Within r2SCAN with semicore states, an O atom (bonded to 1 Ga and 2 Zn at 1.82 to 1.91 Å) in InGaZnO4 in a low-density amorphous state at 4.75 g/cm³ (defect-free quenched configuration #8) (remark: such values missed their lab check; a learned potential made the glass) is found to have a C_Q (e²qQ/h) of ¹⁷O of 4.63 MHz.